Task: estimate the r²SCAN+SOC result for the (100) surface of HfTi2C (Cmmm) (9.2 Å film).
Answer: surface energy 2.0 J/m²

Task: estimate the DFT (PBEsol) result for the (112̄0) Rh₃Zn₂Sb surface (P3̄m1) (8.7 Å slab).
Answer: surface energy 1.4 J/m²

Task: estimate the DFT (PBEsol) result for the (110) MgZn₂Te₃ surface (C222₁) (5.9 Å slab).
Answer: surface energy 0.3 J/m²

Task: estimate the DFT-LDA result for the (010) surface of Y6C2N (C2/m) (3.5 Å film) (remark: doubtful: it includes the strain energy of another functional's geometry).
Answer: surface energy 1.4 J/m²

Q: What does MS0 give for the (101) Ir₂Rh surface (I4/mmm) (10.5 Å slab) (remark: doubtful: it includes the strain energy of another functional's geometry)?
A: The surface energy is 3.1 J/m².

Q: What does PET-OMat-S (machine-learned potential) give for the (0001) 9R copper surface (12.4 Å slab)?
A: The surface energy is 1.4 J/m².
In experiments on Cu (fcc, Fm-3m), the mean surface energy is 1.7 J/m².

Q: What does HSEsol give for the (100) surface of Ti5WGe2Si2 (Cmmm) (7.1 Å film) (remark: doubtful: it includes the strain energy of another functional's geometry)?
A: The surface energy is 2.2 J/m².

Task: estimate the PET-OMat-S (machine-learned potential) result for the (100) surface of Hf5C4N (C2/m) (14.1 Å film).
Answer: surface energy 3.8 J/m²

Task: estimate the HSE06 hybrid DFT result for the (100) CaMgGa₂Al surface (I4̄m2) (4.2 Å slab) (remark: doubtful: it includes the strain energy of another functional's geometry).
Answer: surface energy 0.9 J/m²

Task: estimate the r2SCAN meta-GGA result for the (100) surface of Ti2Zn5Si (Pbam) (13.7 Å film).
Answer: surface energy 2.0 J/m²

Q: What does r2SCAN meta-GGA give for the (112̄0) La₂GaAl₂Ge surface (P6̄m2) (6.5 Å slab)?
A: The surface energy is 1.3 J/m².

Task: estimate the EAM (force field) result for the (110) Fe₅Pt₂PdNi₂ surface (Pmmm) (4.3 Å slab).
Answer: surface energy 1.9 J/m²

Task: estimate the PET-OMat-S (machine-learned potential) result for the (112̄0) BaNiCu₂ surface (R3̄m) (8.3 Å slab).
Answer: surface energy 0.9 J/m²

Q: What does DFT (PBEsol) give for the (110) mercuric fluoride surface (Fm3̄m) (9.8 Å slab)?
A: The surface energy is 0.4 J/m².

Q: What does r²SCAN+SOC give for the (100) ordered InP₀.₅As₀.₅ surface (Pca2₁) (3.6 Å slab) (remark: doubtful: it includes the strain energy of another functional's geometry)?
A: The surface energy is 0.3 J/m².

Q: What does HISS give for the (110) ordered Hf₀.₅Zr₀.₅Ga surface (I4₁md) (8.1 Å slab) (remark: doubtful: it includes the strain energy of another functional's geometry)?
A: The surface energy is 1.9 J/m².

Task: estimate the BEEF-vdW result for the (110) ScZrRuCo surface (F4̄3m) (6.7 Å slab) (remark: doubtful: it includes the strain energy of another functional's geometry).
Answer: surface energy 2.0 J/m²

Task: estimate the r2SCAN meta-GGA result for the (010) FeCo₆Ga₃ surface (P2₁/m) (8.0 Å slab).
Answer: surface energy 1.9 J/m²

Q: What does PET-OMat-S (machine-learned potential) give for the (001) HfTa₅W₆ surface (Immm) (20.5 Å slab)?
A: The surface energy is 2.8 J/m².

Task: estimate the PET-OMAD-S (machine-learned potential) result for the (010) ordered Ge₂.₅Si₁.₅C surface (Imm2) (7.3 Å slab).
Answer: surface energy 1.0 J/m²

Q: What does r2SCAN meta-GGA give for the (100) BaGa₂Ge₂ surface (I4/mmm) (4.5 Å slab)?
A: The surface energy is 0.6 J/m².

Q: What does MACE-MPA-0 (machine-learned potential) give for the (100) Ni₆SnTeSe surface (I4mm) (3.7 Å slab)?
A: The surface energy is 1.1 J/m².

Task: estimate the DFT (PBEsol) result for the (110) surface of Mg3HfPd4 (P4/mmm) (11.5 Å film).
Answer: surface energy 1.3 J/m²

Q: What does MACE-MPA-0 (machine-learned potential) give for the (010) WMoIrAg surface (Pmm2) (20.2 Å slab)?
A: The surface energy is 1.9 J/m².

Task: estimate the GAM result for the (112̄0) VMo₂CrN₄ surface (P3m1) (6.9 Å slab) (remark: doubtful: it includes the strain energy of another functional's geometry).
Answer: surface energy 2.1 J/m²

Task: estimate the DFT (PBEsol) result for the (010) Pb₃SnSe₄ surface (C2/m) (10.7 Å slab).
Answer: surface energy 0.5 J/m²

Task: estimate the MACE-MPA-0 (machine-learned potential) result for the (10-10) surface of Rh2Ni (P-3m1) (4.6 Å film).
Answer: surface energy 2.1 J/m²

Task: estimate the DFT-LDA result for the (001) surface of Cr (Pm-3n) (8.4 Å film) (remark: doubtful: it includes the strain energy of another functional's geometry).
Answer: surface energy 3.9 J/m²
In experiments on Cr (bcc, Im-3m), the mean surface energy is 2.2 J/m².

Task: estimate the DFT (PBEsol) result for the (112̄0) RaAs₂O₆ surface (P3̄1m) (9.9 Å slab) (remark: doubtful: the cell isn't fully relaxed).
Answer: surface energy 0.6 J/m²

Q: What does r²SCAN+rVV10 give for the (110) surface of Fe4Pt (I4/m) (4.6 Å film) (remark: doubtful: it includes the strain energy of another functional's geometry)?
A: The surface energy is 3.0 J/m².

Q: What does r²SCAN+SOC give for the (100) LaCuIn₂ surface (Cmcm) (9.0 Å slab)?
A: The surface energy is 1.1 J/m².

Q: What does DFT-LDA give for the (110) Ag₂HgGeS₂Te₂ surface (Fmm2) (9.0 Å slab) (remark: doubtful: it includes the strain energy of another functional's geometry)?
A: The surface energy is 0.4 J/m².